H-covered GaP(001), 2×2 reconstructed, neutral Zn atom on Ga's site, each dimer carrying one hydrogen atom, supercell area 1.18 nm² by r²SCAN+rVV10 => mean distance from Zn in the second atomic layer to its bonded host neighbours 2.40 angstrom, mean length of the Zn atom's bonds to the host (in the fourth atomic layer) 2.39 Å, average Zn–host bond length for Zn in the sixth atomic layer 2.34 angstrom, mean length of the Zn atom's bonds to the host (in the eighth atomic layer) 2.35 Å, mean length of the Zn atom's bonds to the host (in the tenth atomic layer) 2.34 Å